Formula & Space group & Functional & m$_h$* (harmonic average over directions) [m_e] \\
\hline
ordered Mg$_{0.25}$Zn$_{0.75}$O & P3m1 & DFT (LDA) & 0.615 \\